DFT results

Within rev-vdW-DF2, Mo4SeTe7 [P3m1] (+1.5% biaxial strain in the (0001) plane, other dimensions held) is found to have an average of the two in-plane principal stresses (tension taken as positive) of 2.305 GPa.
AgNb [Pm-3m, No. 221] was studied in rSCAN, where its calculated bandgap equals 0.00 eV.
LiNaS2 [P6_3/mmc, No. 194] was studied in SevenNet-l3i5 (machine-learned potential), where its incompressibility equals 22 GPa.
Within SevenNet-l3i5+D3(BJ) (machine-learned potential), AsCdISr [Pmm2, No. 25] (remark: doubtful: it relaxed to a cell whose proportions differ from the given one's by over 8%) is found to have a min. optical phonon freq. at Γ (imag. as negative) of 24.68 cm⁻¹.
Within DFT (PBE), As4Cr2Ge3 [P6_3/mmc, No. 194] is found to have a maximum atom-resolved spin moment of 2.850 Bohr magnetons.
Within revPBE, AlN2O8Sc [C2, No. 5] (remark: doubtful) is found to have a directionally averaged hole effective mass (harmonic mean) of 6.436 m₀.
HfO6Sr2Zr [Amm2, No. 38] (started as Cm) was studied in DFT (PBEsol), where its mass per unit volume equals 6.410 g/cm3, its ⟨dNN⟩ equals 2.152 angstrom, its lattice constant a equals 8.225 angstrom, its b-axis lattice constant equals 5.812 angstrom, its length of lattice vector c equals 5.863 angstrom and its smallest separation between any zirconium atom and another atom equals 2.025 angstrom.
Within DFT-LDA, InN2Sc [P4/mmm, No. 123] is found to have an E_form of -1.10 eV per atom.
Cd3Mg5S8 [P-4, No. 81] (-0.5% uniaxial strain along [100]) was studied in HSE06@PBE, where its calculated bandgap equals 3.47 eV.
C4Ge4Si7Sn [P3m1, No. 156] (-0.8% biaxial strain in the (0001) plane) was studied in PET-OMat-S (machine-learned potential), where its ΔE vs. the undeformed cell equals 1.091 meV/atom and its average of the two in-plane principal stresses (tension taken as positive) equals -1.333 GPa.
F8Li2Mg3 [R-3m, No. 166] was studied in rev-vdW-DF2, where its calculated bandgap equals 7.02 eV.
Br6Cs2Sn [Fm-3m, No. 225] (on the lattice of Cs2SnI6) was studied in HSEsol, where its calculated smallest valence-to-conduction band gap at the same k-point equals 2.812 eV.
Within r2SCAN+rVV10, Pb3SSe2 [C2/m] is found to have an E_form of -0.69 eV per atom.
Within PET-OMat-S (machine-learned potential), IrNi3Si4 [Cc, No. 9] is found to have an E_form of -0.54 eV per atom.
Within DFT (PBE), Cs2O3Pb [Cmc2_1, No. 36] is found to have a V/N of 23.6 Å³/atom.
Within PET-MAD-S 1.6 (machine-learned potential), Al7As4GaSb4 [Cm, No. 8] (+3% biaxial strain in the (100) plane, other dimensions held) is found to have a ΔE vs. the undeformed cell of 20.14 meV/atom and an average of the two in-plane principal stresses (tension taken as positive) of 3.907 GPa.
Within DFT (PBE), Sr2Ag5Zn5 [P6mm] (+1.5% biaxial strain in the (0001) plane) is found to have an average of the two in-plane principal stresses (tension taken as positive) of 1.280 GPa.
GeO4Si [C222_1, No. 20] (-1% biaxial strain in the (010) plane) was studied in MACE-MPA-0 (machine-learned potential) (remark: without LO-TO splitting), where its highest Γ-point phonon frequency equals 1060 cm⁻¹.
Within r2SCAN meta-GGA, Br2Sn [P4_2/mnm, No. 136] (remark: without LO-TO splitting) is found to have a highest Γ-point phonon frequency of 146 cm⁻¹.
Ge3Si [P-4m2] was studied in DFT (PBE), where its V/N equals 23.0 Å³/atom.
Within WC, Cu2InGaO4 [P-3m1] (remark: doubtful) is found to have a directionally averaged hole effective mass (harmonic mean) of 3.211 m₀.
Within MACE-MPA-0 (machine-learned potential), CsI3Mn [P6_3/mmc, No. 194] (+3% biaxial strain in the (0001) plane, other dimensions held) is found to have a ΔE vs. the undeformed cell of 6.384 meV/atom and an average of the two in-plane principal stresses (tension taken as positive) of 0.737 GPa.
Within PET-MAD-S 1.6 (machine-learned potential), N3NbTaV [P-6, No. 174] (-4.5% biaxial strain in the (0001) plane, other dimensions held) is found to have a ΔE vs. the undeformed cell of 96.54 meV/atom and an average of the two in-plane principal stresses (tension taken as positive) of -35.35 GPa.
Within PET-OMat-S+D3(BJ) (machine-learned potential), AlGa3In2N6 [P31m, No. 157] (+3% uniaxial strain along [1-100], other dimensions held) is found to have a ΔE vs. the undeformed cell of 9.624 meV/atom and a σ_uniaxial (tensile > 0) of 7.887 GPa.